{"formula": "an O vacancy holding one H in amorphous In-Hf-Zn oxide (In:Hf:Zn = 3:1:2)", "case": "charge +1, with H bonded to In at 1.91 Å, In at 1.99 Å, and 2.68 Å from the nearest O", "xc": "DFT (r2SCAN)", "remark": "a learned potential made the glass; this method's wavenumbers just missed their lab check", "highest harmonic wavenumber of H [cm-1]": 1390, "Bader charge of H [e]": -0.49}
{"formula": "O vacancy filled by one H in amorphous In-Al-Zn oxide, In:Al:Zn atomic ratio 3:1:2", "case": "q = -1, H–In = 1.74 Å, nearest O at 2.54 Å from H", "xc": "DFT (r2SCAN)", "remark": "a learned potential made the glass; this method's wavenumbers just missed their lab check", "highest harmonic wavenumber of H [cm-1]": 1740, "Bader charge of H [e]": -0.39}